We ran r2SCAN on the (103) surface of Hf9GaGe4 (I4/mcm) and found that its surface energy is 2.04 J/m². When the (110) surface plane of BeBaH2F2 (Pnma) is calculated with r2SCAN, the surface energy is 0.52 J/m².